Task: estimate the GGA-PBEsol result for neutral yttrium on the scandium site (Y_Sc) in Mg2Y3Sc intermetallic [P4/mmm] (54-atom supercell).
Answer: D(E) averaged from about 0.4 eV below to about 0.4 eV above EF 1.299 states/eV per atom

Q: What does r2SCAN-L give for a niobium substitutional on titanium (Nb_Ti) (8-fold site) in D88 pentatitanium trisilicide (1 of 20 replaced)?
A: The D(E) averaged from about 0.4 eV below to about 0.4 eV above EF is 0.698 states/eV per atom.

Q: What does MVS give for a neutral native carbon interstitial (C_i) in CHf6N2 [P-31m] (27-atom supercell)?
A: The D(E) averaged from about 0.4 eV below to about 0.4 eV above EF is 0.453 states/eV per atom.

Task: estimate the GGA-PBEsol result for an arsenic substitutional on selenium (As_Se) (next to 1 Hf and 2 Ti) in a sheet of hafnium titanium vanadium selenide Hf2Ti2VSe10 (As doping level: 5%).
Answer: D(E) averaged from about 0.4 eV below to about 0.4 eV above EF 0.367 states/eV per atom

Task: estimate the DFT-LDA result for a cadmium substitutional on iron (Cd_Fe) in iron disilicide (FeSi2) [P4/mmm] (1 of 8 replaced).
Answer: D(E) averaged from about 0.4 eV below to about 0.4 eV above EF 0.514 states/eV per atom, cell spin magnetic moment 0.000 Bohr magnetons, highest spin moment of any atom 0.000 Bohr magnetons and DOS spin polarization near EF 10.51 %

Q: What does r2SCAN meta-GGA give for a neutral silver vacancy defect (Vac_Ag) in ScPdAuAg intermetallic [I-4m2] (32-atom supercell)?
A: The D(E) averaged from about 0.4 eV below to about 0.4 eV above EF is 0.426 states/eV per atom.

Task: estimate the HSE06 hybrid DFT result for zinc on a lattice site (Zn_V) in vanadium (V) [Im-3m] (1 of 32 replaced).
Answer: D(E) averaged from about 0.4 eV below to about 0.4 eV above EF 1.077 states/eV per atom

Q: What does r2SCAN meta-GGA give for the ruthenium aluminum silicide Ru3Al2Si [P2/m]?
A: The D(E) averaged from about 0.4 eV below to about 0.4 eV above EF is 0.532 states/eV per atom.

Task: estimate the r2SCAN+SOC result for the hafnium indium nitride HfInN2 [P4/nmm].
Answer: D(E) averaged from about 0.4 eV below to about 0.4 eV above EF 0.168 states/eV per atom

Task: estimate the r2SCAN meta-GGA result for a neutral germanium vacancy defect (Vac_Ge) in tin cobalt germanide SnCo3Ge2 [P6/mmm] (36-atom supercell).
Answer: D(E) averaged from about 0.4 eV below to about 0.4 eV above EF 0.657 states/eV per atom

Q: What does optB88-vdW give for a neutral antimony vacancy defect (Vac_Sb) in barium calcium antimonide BaCaSb [P4/nmm] (24-atom supercell)?
A: The D(E) averaged from about 0.4 eV below to about 0.4 eV above EF is 1.151 states/eV per atom.

Q: What does BLYP give for neutral rhodium on the platinum site (Rh_Pt) in Rh2Pt intermetallic [Pnma] (24-atom supercell)?
A: The D(E) averaged from about 0.4 eV below to about 0.4 eV above EF is 1.576 states/eV per atom.

Q: What does TM give for ScPd14Zn intermetallic [P4/mmm]?
A: The D(E) averaged from about 0.4 eV below to about 0.4 eV above EF is 1.077 states/eV per atom.

Q: What does HSE06 hybrid DFT give for an indium substitutional on germanium (In_Ge) in strontium iridium gallium germanide Sr2Ir2GaGe [P4mm] (1 of 4 replaced)?
A: The D(E) averaged from about 0.4 eV below to about 0.4 eV above EF is 0.380 states/eV per atom.

Q: What does HSE06 hybrid DFT give for a palladium substitutional on nickel (Pd_Ni) (site 3 of 3) in WNi7 intermetallic [P-6m2] (1 of 21 replaced)?
A: The D(E) averaged from about 0.4 eV below to about 0.4 eV above EF is 0.564 states/eV per atom.

Q: What does r2SCAN-L give for As2In4NSb [R3m]?
A: The D(E) averaged from about 0.4 eV below to about 0.4 eV above EF is 0.117 states/eV per atom.